Calculated properties

monoclinic ordered NiGe0.25Si0.75 (No. 11) by r2SCAN → mean atoms-in-molecules (AIM) charge on Ni -0.42 e, mean atoms-in-molecules (AIM) charge on Ge 0.18 e, mean atoms-in-molecules (AIM) charge on Si 0.49 e
tetragonal intermetallic Ti3CrIr2 (No. 123) by r2SCAN → mean atoms-in-molecules (AIM) charge on Ti 1.35 e, mean atoms-in-molecules (AIM) charge on Cr -0.78 e, mean atoms-in-molecules (AIM) charge on Ir -1.64 e
HoNbO4 (C2/c) by r2SCAN → mean atoms-in-molecules (AIM) charge on Ho 2.27 e, mean atoms-in-molecules (AIM) charge on Nb 2.80 e, mean atoms-in-molecules (AIM) charge on O -1.27 e
orthorhombic lithium calcium borate (No. 61) by r2SCAN → mean atoms-in-molecules (AIM) charge on Li 0.90 e, mean atoms-in-molecules (AIM) charge on Ca 1.62 e, mean atoms-in-molecules (AIM) charge on B 2.39 e, mean atoms-in-molecules (AIM) charge on O -1.64 e
tetragonal intermetallic Mg2Ir (No. 140) by r2SCAN → mean atoms-in-molecules (AIM) charge on Mg 1.51 e, mean atoms-in-molecules (AIM) charge on Ir -3.02 e
ScCoNi2C (P4/mmm) by r2SCAN → mean atoms-in-molecules (AIM) charge on Sc 1.59 e, mean atoms-in-molecules (AIM) charge on Co -0.02 e, mean atoms-in-molecules (AIM) charge on Ni -0.17 e, mean atoms-in-molecules (AIM) charge on C -1.23 e
triclinic C5H8N12O5 (No. 2) by r2SCAN+rVV10 → mean atoms-in-molecules (AIM) charge on C 1.01 e, mean atoms-in-molecules (AIM) charge on H 0.51 e, mean atoms-in-molecules (AIM) charge on O -0.53 e, mean atoms-in-molecules (AIM) charge on N -0.54 e
orthorhombic strontium indium germanide (Sr2In3Ge) (No. 25) by r2SCAN → mean atoms-in-molecules (AIM) charge on Sr 1.39 e, mean atoms-in-molecules (AIM) charge on In -0.58 e, mean atoms-in-molecules (AIM) charge on Ge -1.06 e
orthorhombic sodium lead oxide (Na5PbO4) (No. 59) by r2SCAN → mean atoms-in-molecules (AIM) charge on Na 0.85 e, mean atoms-in-molecules (AIM) charge on Pb 1.33 e, mean atoms-in-molecules (AIM) charge on O -1.39 e
tetragonal intermetallic ScHfIr6 (No. 123) by r2SCAN → mean atoms-in-molecules (AIM) charge on Sc 1.64 e, mean atoms-in-molecules (AIM) charge on Hf 1.90 e, mean atoms-in-molecules (AIM) charge on Ir -0.59 e
monoclinic Ag2In2SiSe6 (No. 9) by r2SCAN+rVV10 → mean atoms-in-molecules (AIM) charge on Ag 0.36 e, mean atoms-in-molecules (AIM) charge on In 1.14 e, mean atoms-in-molecules (AIM) charge on Si 2.29 e, mean atoms-in-molecules (AIM) charge on Se -0.88 e
triclinic C16H13BrN2O5Pd (No. 2) by r2SCAN+rVV10 → mean atoms-in-molecules (AIM) charge on N -1.22 e, mean atoms-in-molecules (AIM) charge on H 0.07 e, mean atoms-in-molecules (AIM) charge on Pd 0.64 e, mean atoms-in-molecules (AIM) charge on C 0.46 e, mean atoms-in-molecules (AIM) charge on O -1.17 e, mean atoms-in-molecules (AIM) charge on Br -0.62 e
orthorhombic intermetallic Sr2NiCu3 (No. 69) by r2SCAN → mean atoms-in-molecules (AIM) charge on Sr 1.33 e, mean atoms-in-molecules (AIM) charge on Ni -0.75 e, mean atoms-in-molecules (AIM) charge on Cu -0.64 e
monoclinic RbTlSiSeS2 (No. 12) by r2SCAN+rVV10 → mean atoms-in-molecules (AIM) charge on Rb 0.83 e, mean atoms-in-molecules (AIM) charge on Tl 0.58 e, mean atoms-in-molecules (AIM) charge on Si 2.57 e, mean atoms-in-molecules (AIM) charge on Se -1.19 e, mean atoms-in-molecules (AIM) charge on S -1.39 e
triclinic C14H13N3O7 (No. 2) by r2SCAN+rVV10 → mean atoms-in-molecules (AIM) charge on C 0.23 e, mean atoms-in-molecules (AIM) charge on H 0.23 e, mean atoms-in-molecules (AIM) charge on O -0.81 e, mean atoms-in-molecules (AIM) charge on N -0.16 e
tetragonal magnesium zinc manganese sulfide (MgZnMn4S8) (No. 119) by r2SCAN → mean atoms-in-molecules (AIM) charge on Mg 1.67 e, mean atoms-in-molecules (AIM) charge on Zn 0.97 e, mean atoms-in-molecules (AIM) charge on Mn 1.36 e, mean atoms-in-molecules (AIM) charge on S -1.01 e